With DFT (r2SCAN), we obtain for monoclinic Sr2BiTaO6 (C2/m) a rigidity modulus of 53.4 GPa, an elastic modulus of 142 GPa, a lateral contraction ratio ν of 0.33, a ρ of 7.43 g/cm3, a B of 138 GPa and an AU of 1.2. With DFT (r2SCAN), we obtain for tetragonal La2NiPt3Sn4 (P-4m2) a real part ε1 of the complex permittivity for 633 nm light of -1.4 and an absorptive part ε2 of the complex permittivity for 633 nm light of 15.